How well do first-principles methods describe CrI2 (C2/m)?

Density: calculated: r²SCAN+rVV10 5.07 g/cm³; r²SCAN+U+rVV10 5.02 g/cm³ | measured: 5.196 g/cm³ (monoclinic)
Formation energy: calculated: r²SCAN+U+rVV10 -0.569 eV/atom; r²SCAN+rVV10 -0.593 eV/atom | measured: -158.2 kJ/mol, or -0.5465 eV/atom (formation enthalpy, monoclinic, 298 K)